Simulation summary

| Formula | Symmetry | System | Theory | Remark | Result |
|---|---|---|---|---|---|
| amorphous In-Zn-O with In:Zn = 2:1 | - | In atom (bonded to 6 O; 2.99 Å from the defect) at interstitial H (charge +1; as a hydroxyl; nearest metals In at 2.6 Å, In at 2.7 Å, In at 2.8 Å, In at 2.9 Å and In at 3.0 Å) | DFT (r2SCAN) | such values missed their lab check, which had only other elements; a learned potential made the glass | QCC C_Q for In-115 197 MHz; η_Q 0.79 |
| diffusion of the interstitial B along the coincidence interface of C54 TiSi2(001) with Si-terminated 3C-SiC(111) | - | matched at 3:7 surface cells, rotated by 10.7°, SiC strained by 1.6% and 1%, with a the shortest axis and c the longest | DFT (r2SCAN) | this method missed its lab check; an idealized interface | migration barrier along [110] 1.78 eV; in-plane hopping barrier perpendicular to [110] 1.78 eV; minimum migration barrier over directions, relative to the bulk value 0.07 eV; migration barrier in the easiest direction minus the bulk's, plus the segregation energy -0.35 eV |
| reaction NiCpN* → Ni(Cp)* + N* on Al-terminated Ni2Al3(10-11) | - | - | rev-vdW-DF2 | this method missed its lab check | E_a from the adsorbed reactant 0.46 eV |
| initially bare Al(111), then modified (added Cl: 10.9 per nm²) | - | recoil ejection of AlCl2 from the surface, kick along the outward normal to the group AlCl2 as a whole, which has 2 Al-Cl bonds to the surface and whose Al lies 1.96 Å below the highest atom, 0.83 nm² cell at 0 K, one trajectory after a recoil of 3.154 eV | r²SCAN molecular dynamics | - | potential energy change at 22.43 fs 0.54 eV; potential energy change at 47.59 fs 1.07 eV; potential energy change at 89.82 fs 1.39 eV; potential energy change at 179.43 fs 1.65 eV; potential energy change at 315.78 fs 1.99 eV; potential energy change at 494.98 fs 2.20 eV |
| aqueous cleavage of the Si-O bond of Si(C6H5)(OH)2-OSiH3 (a cluster model of a low-k film or a silane's monolayer) by water | - | 3 further explicit waters, in pure water, associative path | ωB97M-V/SMD//B3LYP-D4 | this method missed its lab check | electronic energy of the product complex relative to the isolated reactants -32.0 kJ/mol |
| oxidation of the Ge-Ge bond in the GeH(GeH3)2-GeH3 cluster (a model for germanium) by H2O2 in the presence of HCl in aqueous medium | - | 3 further explicit waters, etchant at 1 mol/L, its parts already together, one-step oxidation | LC-ωPBE-D3(BJ)/SMD//B3LYP-D4 | this method missed its lab check; ωB97M-V's barriers for Ge and SiGe are far above those from measured etch rates | Gibbs free energy of activation ΔG‡ at 25 °C for the greatest climb from the reactants or any previously reached minimum 179.0 kJ/mol; base-10 logarithm of the per-bond Eyring rate in s⁻¹ at 25 °C and a pre-associated etchant concentration of 1 mol L⁻¹ -18.6 |
| Si–N bond-breaking reaction between HF and Si(NH2)3-NH2 (silicon nitride in the cluster approximation) under aqueous conditions | - | 4 further explicit waters, etchant at 1 mol/L, associative path | ωB97M-V/C-PCM//B3LYP-D4 | this method missed its lab check | reactant-complex free energy at 25 °C, referenced to the free reactants 10.7 kJ/mol; activation free energy from the separated reactants to the first transition state (Si–F bond formation) at 25 °C 23.1 kJ/mol; ΔG_IM relative to the sum of the isolated reactants (adduct intermediate, T = 25 °C) -34.9 kJ/mol; Gibbs energy of the Si–N cleavage transition state (TS2) at 25 °C measured from the reactants at infinite separation -16.2 kJ/mol; ΔG of the product complex vs. separated reactants (25 °C) -85.9 kJ/mol |
| a-Al2O3/a-SiO2 stack | - | Al atom (bonded to 3 O at 1.74 to 1.89 Å and 1 Al at 2.67 Å; 1.4 Å from the defect's centre; at the interface) at an O vacancy (charge 0; 0.5 Å into the amorphous Al2O3 from the interface) in a stack | HSE06 ΔSCF | atoms' shifts narrowly missed their lab check; one small model of the interface; the frozen core made Al's shifts 12% off in test molecules | Al 2p BE shift vs. the same atom without the defect -0.53 eV |
| amorphous mixed oxide of indium, gallium and zinc in the atomic proportions 3:1:1 | - | O atom (bonded to 3 In and 1 Ga; 2.96 Å from the defect) at an O vacancy (charge 0; the missing O was bonded to 4 In; nearest metals In at 1.8 Å, In at 1.9 Å, In at 2.3 Å, In at 2.8 Å and Zn at 3.8 Å) | DFT (r2SCAN) | not checked against measurements; a learned potential made the glass; the structure isn't a minimum in HSE06; includes a lasting rearrangement of the glass; with the core hole its sign may differ | initial-state O 1s core-level shift (CLS) from the mean O binding energy in the defect-free film 0.15 eV; ΔE_B(O 1s, initial state) with respect to the same site in the defect-free cell -0.38 eV |
| monoclinic HfO2 | P21/c | S on O's site next to Si on Hf's site, charge 0, on the O site with 4 Hf at 2.14 to 2.25 Å, atom: S with 1 Si at 2.20 Å, 3 Hf at 2.50 to 2.61 Å and 4 O at 2.66 to 2.84 Å, part of the defect | r²SCAN ΔSCF | such values missed their lab check, which had only other elements | S 2p BE shift referenced to the sulfur-on-oxygen defect with charge 0 0.65 eV; initial-state contribution to the S 2p core-level shift relative to substitutional S on the O site in charge state 0 0.61 eV; final-state relaxation contribution to the S 2p BE shift (reference: S on the O sublattice at charge 0) 0.04 eV |
| bare InP(110) | - | intact adsorbed H2O, coverage 0.68 per nm² | r²SCAN on r²SCAN+rVV10 geometries | - | adsorbate-induced vacuum level shift relative to the adsorbate-free surface -0.06 eV |
| gas-phase reaction MoO2F2 + CH3CH(CH3)OH → MoO2(CH3CH(CH3)O)F + HF | - | - | CCSD(T)//ωB97X-D3(BJ) | the same calculation in ωB97M-V missed its lab check on activation energies; its basis overbinds saddles with such heavy atoms, so the barrier is probably too low | activation enthalpy at 298 K relative to the separated reactants on the singlet surface -9.5 kJ/mol |